[r²SCAN] a-InGaZnO4, O atom (bonded to 2 In and 1 Ga; 2.97 Å from the defect) at an O vacancy (charge +2; the missing O was bonded to 1 In and 3 Zn; nearest metals Zn at 2.0 Å, Zn at 2.1 Å, In at 2.3 Å, Zn at 2.6 Å and In at 3.2 Å) (remark: not checked against measurements; a learned potential made the glass; without the cell's charged background, about 0.2 eV higher per unit of positive charge; with the core hole its sign may differ): O 1s BE shift (initial state only) vs. mean O BE of the defect-free film = 0.37 eV, O 1s binding energy shift in the initial-state approximation, relative to the same atom without the defect = 0.22 eV
[r²SCAN] amorphous In-Zn oxide (In:Zn = 1:5), O atom (bonded to 1 In and 3 Zn; 3.28 Å from the defect) at an O vacancy holding one H (charge -1; as H on metal; the missing O was bonded to 4 Zn; nearest metals Zn at 1.8 Å, Zn at 1.9 Å, Zn at 2.2 Å, Zn at 2.8 Å and Zn at 3.4 Å) (remark: not checked against measurements; a learned potential made the glass; it may ionize in a larger cell; metals trap two of the electrons, and in HSE06 such forms are almost never as stable as charge +1; without the cell's charged background, about 0.2 eV higher per unit of positive charge; with the core hole its sign may differ): O 1s BE shift (initial state only) vs. mean O BE of the defect-free film = -0.51 eV, O 1s binding energy shift in the initial-state approximation, relative to the same atom without the defect = 0.05 eV
[r²SCAN] amorphous In-Ga-Zn oxide (In:Ga:Zn = 3:1:2), O atom (bonded to 3 In and 1 Zn; 3.38 Å from the defect) at an O vacancy (charge +2; the missing O was bonded to 1 In, 1 Ga and 2 Zn; nearest metals Zn at 2.3 Å, In at 2.7 Å, Zn at 2.7 Å, Ga at 2.9 Å and Ga at 3.3 Å) (remark: not checked against measurements; a learned potential made the glass; without the cell's charged background, about 0.2 eV higher per unit of positive charge; with the core hole its sign may differ): O 1s BE shift (initial state only) vs. mean O BE of the defect-free film = 0.25 eV, O 1s binding energy shift in the initial-state approximation, relative to the same atom without the defect = 0.03 eV
[r²SCAN] amorphous In-Ga-Zn oxide (In:Ga:Zn = 2:1:3), O atom (bonded to 3 In and 1 Zn; 3.05 Å from the defect) at interstitial H (charge -1; as a hydroxyl; nearest metals Zn at 2.3 Å, Zn at 2.4 Å, Zn at 2.5 Å, In at 2.5 Å and Zn at 2.7 Å) (remark: not checked against measurements; a learned potential made the glass; it may ionize in a larger cell; metals trap two of the electrons, and in HSE06 such forms are almost never as stable as charge +1; includes a lasting rearrangement of the glass; without the cell's charged background, about 0.2 eV higher per unit of positive charge; with the core hole its sign may differ): O 1s BE shift (initial state only) vs. mean O BE of the defect-free film = -0.32 eV, O 1s binding energy shift in the initial-state approximation, relative to the same atom without the defect = -0.12 eV
[r²SCAN] amorphous oxide of In and Zn in the atomic ratio 1:3, O atom (bonded to 3 In; to 4 In without the defect; 2.74 Å from the defect) at an O vacancy holding two H (charge 0; as two H on metals; the missing O was bonded to 2 In and 2 Zn; nearest metals Zn at 1.9 Å, Zn at 2.3 Å, In at 2.4 Å, In at 2.6 Å and Zn at 2.7 Å) (remark: not checked against measurements; a learned potential made the glass; includes a lasting rearrangement of the glass; with the core hole its sign may differ): O 1s BE shift (initial state only) vs. mean O BE of the defect-free film = 0.00 eV, O 1s binding energy shift in the initial-state approximation, relative to the same atom without the defect = -0.03 eV
[r²SCAN] amorphous phase of In-Ga-Zn-O with 1:3:2 cation stoichiometry, O atom (bonded to 2 Ga and 1 Zn; 3.66 Å from the defect) at an O vacancy holding one H (charge +1; as H on metal; the missing O was bonded to 1 In and 2 Ga; nearest metals Ga at 1.9 Å, Ga at 1.9 Å, In at 2.7 Å, Zn at 3.4 Å and In at 3.5 Å) (remark: not checked against measurements; a learned potential made the glass; without the cell's charged background, about 0.2 eV higher per unit of positive charge; with the core hole its sign may differ): O 1s BE shift (initial state only) vs. mean O BE of the defect-free film = 0.69 eV, O 1s binding energy shift in the initial-state approximation, relative to the same atom without the defect = 0.04 eV
[r²SCAN] amorphous phase of In-Ga-Zn-O with 3:2:1 cation stoichiometry, O atom (neighbours Ga at 1.82 Å (which has 4 O), In at 2.11 Å (6 O), In at 2.21 Å (4 O); 2.77 Å from the defect) at interstitial H (charge -1; as H on metal; nearest metals In at 1.7 Å, Zn at 2.8 Å, In at 3.1 Å, Ga at 3.2 Å and Ga at 3.2 Å) (remark: not checked against measurements; a learned potential made the glass; usually not the lowest form at this charge; without the cell's charged background, about 0.2 eV higher per unit of positive charge; with the core hole its sign may differ): O 1s BE shift (initial state only) vs. mean O BE of the defect-free film = -0.58 eV, O 1s binding energy shift in the initial-state approximation, relative to the same atom without the defect = -0.71 eV
[r²SCAN] amorphous phase of In-Ga-Zn-O with 4:1:1 cation stoichiometry, O atom (bonded to 3 In and 1 Ga; 3.85 Å from the defect) at interstitial H (charge -1; as H on metal; nearest metals In at 1.7 Å, In at 2.1 Å, In at 3.1 Å, Ga at 3.2 Å and Ga at 3.4 Å) (remark: not checked against measurements; a learned potential made the glass; usually not the lowest form at this charge; without the cell's charged background, about 0.2 eV higher per unit of positive charge; with the core hole its sign may differ): O 1s BE shift (initial state only) vs. mean O BE of the defect-free film = 0.67 eV, O 1s binding energy shift in the initial-state approximation, relative to the same atom without the defect = 0.07 eV